DFT-PBEsol run on Ba5As2OSe [P4/mmm], lattice parameters set to Ba5Sb2OSe values finished: calculated smallest direct gap = 0.625 eV
rev-vdW-DF2 run on ZrPtSe3Te [Cm], at p = 0.5 GPa finished: electronic density of states near the Fermi level (within about 0.2 eV) = 0.276 states/eV per atom
r2SCAN+D3(BJ) run on ZrPt2S4Te2 [C2/m] (remark: doubtful: the gap is so narrow that the bands may be inverted) finished: hole conductivity effective mass (directional harmonic mean) = 0.267 m_0
r2SCAN+rVV10 run on W3Pb [Pm-3n], (111) plane strained biaxially by +1.5%, remaining dimensions unchanged finished: electronic density of states near the Fermi level (within about 0.2 eV) = 0.580 states/eV per atom, ΔE vs. the undeformed cell = 12.57 meV per atom, avg. in-plane stress (+ = tension) = 7.667 GPa
r2SCAN+rVV10 run on W2S3I2Br2 [P1] finished: calculated electronic band gap = 0.00 eV
r2SCAN+D3(BJ)+SOC run on NaZnP [P-6m2] (remark: doubtful) finished: effective mass of electrons = 0.41 m_0
PET-OMat-S+D3(BJ) (machine-learned potential) run on ordered MoS0.5Se1.5 [P3m1], (0001) in-plane biaxial strain of +1.5% finished: lowest zone-centre optic mode frequency (negative when imaginary) = 26.07 cm^-1
DFT-PBEsol run on Sc5Ge3 [P63/mcm], uniaxial [1-100] strain of +2.4% finished: cell volume per atom = 19.8 A^3/atom
DFT-r2SCAN run on Cs2N3Cl [P4/mbm] finished: shear modulus (VRH average) = 8.91 GPa, E_Hill = 22.92 GPa, C11 = 28.52 GPa, C12 = 13.59 GPa, C13 = 10.63 GPa
DFT-r2SCAN run on Sc2FeGa4Sn2 [I4/mmm], (001) in-plane biaxial strain of +0.75% finished: strain component in the direction normal to (001) = -0.474 %
TM run on MgP2 [Cmce] finished: hole conductivity effective mass (directional harmonic mean) = 0.917 m_0
PBEsol+DMFT run on VSeS [Pm], lattice parameters set to TaSeS values finished: highest long-lived on-site d-electron moment in the paramagnetic (PM) phase = 0.666 Bohr magnetons, max. d-shell μ_inst = 1.904 Bohr magnetons, quasiparticle mass renormalisation = 1.660
MACE-MPA-0 (machine-learned potential) run on PtPd2Al [Fmmm], uniaxial [100] strain of +2% finished: ΔE vs. the undeformed cell = 1.307 meV per atom, σ (uniaxial, tension positive) = 1.372 GPa
MACE-MPA-0 (machine-learned potential) run on RhSn2 [Cmce], (010) in-plane biaxial strain of -1% finished: ΔE vs. the undeformed cell = 2.089 meV per atom, avg. in-plane stress (+ = tension) = -1.641 GPa
SevenNet-l3i5+D3(BJ) (machine-learned potential) run on K2Ag2TiSe4 [C222] finished: formation enthalpy = -0.90 eV/atom
GFN1-xTB (tight binding) run on lonsdaleite (C) [P63/mmc] finished: shear modulus (VRH average) = 513.4 GPa, E_Hill = 1164 GPa, C11 = 1258 GPa, C12 = 215.1 GPa, C13 = 94.79 GPa, C33 = 1437 GPa [experiment: C (diamond, Fd-3m): shear modulus 535 GPa, Young's modulus 1000 GPa]
optPBE-vdW run on ordered ZnS0.25Se0.5Te0.25 [C222] (remark: doubtful: it includes the strain energy of another functional's geometry) finished: formation enthalpy = -0.68 eV/atom
WC run on Ga5N2P2As [C2221] (remark: doubtful: it includes the strain energy of another functional's geometry) finished: relative energy vs. Imm2 ordering = -0.645 meV per atom
PET-MAD-S 1.6+D3(BJ) (machine-learned potential) run on C18H10Cl2O2S2 [P-1], uniaxially strained by -3.6% along [100], zero transverse strain finished: lowest zone-centre optic mode frequency (negative when imaginary) = 55.34 cm^-1
r2SCAN+D3(BJ) run on C28H22O2S4 [P21/c], at p = 0.5 GPa (remark: without LO-TO splitting) finished: highest phonon wavenumber at q = 0 (without LO–TO splitting) = 3247 cm^-1
DFT-HSE06 run on BaYLiSSe2 [Cmcm] finished: calculated smallest direct gap = 2.692 eV
DD-RSH-CAM run on corundum-type In2O3 [R-3c], +4.5% shear strain between [1-100] and [11-20] finished: calculated smallest direct gap = 3.520 eV [experiment: unstrained In2O3 (cubic, Ia-3): band gap 2.8 eV]
PET-OMat-S (machine-learned potential) run on Ag2TiS3 [Cmc21] finished: shear modulus (VRH average) = 12.89 GPa, E_Hill = 35.58 GPa, νH = 0.380, longitudinal wave velocity of the polycrystalline aggregate = 3.925 km s⁻¹, S-wave velocity of the polycrystalline material = 1.725 km s⁻¹, Debye temperature from elastic constants = 203.9 K
rVV10 run on hR24-WB3 [R-3m] finished: calculated electronic band gap = 0.00 eV
AM05 run on Hf2VC2N [Imm2] finished: electronic density of states near the Fermi level (within about 0.2 eV) = 0.404 states/eV per atom
BEEF-vdW run on TaRuCoPt [Pmmm] finished: lowest zone-centre optic mode frequency (negative when imaginary) = 105.5 cm^-1
DFT-PBEsol run on Sc3FeIn [Pm-3m] finished: electronic density of states near the Fermi level (within about 0.2 eV) = 0.862 states/eV per atom
DFT-PBEsol run on RhCo6Pt [P-6m2] finished: electronic density of states near the Fermi level (within about 0.2 eV) = 0.783 states/eV per atom, spin polarization ratio near the Fermi energy = -43.79 %, highest spin magnetic moment among all atomic sites = 1.798 Bohr magnetons
HSE06+D3(BJ) run on VCdI4 [C2/m] (remark: doubtful: it includes the strain energy of another functional's geometry) finished: formation enthalpy = -1.17 eV/atom
DFT (LDA) run on LiHfRhGe [F-43m] finished: νH = 0.301, longitudinal wave velocity of the polycrystalline aggregate = 5.037 km s⁻¹, S-wave velocity of the polycrystalline material = 2.686 km s⁻¹, Debye temperature from elastic constants = 368.4 K
SCC-DFTB+LJ (tight binding) run on C20H14N4 [P-1], at p = 6 GPa (remark: doubtful) finished: hole conductivity effective mass (directional harmonic mean) = 3.656 m_0
DFT (LDA) run on Bi2InS4I [C2/m], (001) in-plane biaxial strain of +3% finished: calculated smallest direct gap = 1.176 eV